We ran optB88-vdW//rev-vdW-DF2 on Al(CH₃)₂ on Al/Ni-terminated NiAl(110) with 1.2 iPr-amd nm⁻² preadsorbed (1.64 nm² cell, iPr-amd: N,N'-diisopropylacetamidinate) (remark: the same calculation in rev-vdW-DF2 missed its lab check on clean surfaces) and found that its formation energy, ΔE_form, using solid Al, CH₄ gas and H₂ gas as references is 0.03 eV.

When Al(CH3CH(CH2)CH3) adsorbed on Al/Cu-terminated η2-CuAl(001) (axes b < c < a) is calculated with RPBE//rev-vdW-DF2 (remark: the same calculation in rev-vdW-DF2 missed its lab check), the formation energy, ΔE_form, using solid Al, CH₄ gas and H₂ gas as references is 3.08 eV.

When NH₂NH adsorbed on CH₂CHCH₂-precovered Ir(111) with 2.9 CH₂CHCH₂ per nm² (A = 1.03 nm²) is calculated with rev-vdW-DF2 (remark: this method missed its lab check on clean surfaces; the layer rearranges into a higher form than its reference, and a lower one may exist), the E_form using NH₃ gas and H₂ gas as references is 0.86 eV and the change in adsorbate binding energy from the clean surface (positive = weakened, negative = strengthened) is 0.52 eV.

When near-interface O interstitial in Si₂N₂O/Si(001) (a-Si₂N₂O at 4.4 Å from interface 1, q = 0 with 2 bonded Si, q = -2 with 3 bonded Si, Fermi level at EV(Si), against gas-phase O₂ molecules) is calculated with HSE (remark: one site in one model; not checked against measurements), the formation energy (q = -1) is 0.89 eV.